Computed values

crystal; space group; system; theory; result
B2 MnZn; Pm-3m; -; r2SCAN+DMFT at 600 K with a fixed double counting; "minimum of the magnetic-ion character at the VBM and at the CBM (DMFT, 0 if gapless or if the gap is set by a wide band) 0.00 %; DMFT average long-lived local moment per Mn atom 3.03 Bohr magnetons"
monoclinic KCrF₃; -; u: 3.0, double counting: following, bands: pbesol, kelvin: 600; PBEsol+DMFT at 600 K with U = 3 eV; minimum of the magnetic-ion character at the VBM and at the CBM (DMFT, 0 if gapless or if the gap is set by a wide band) 91 %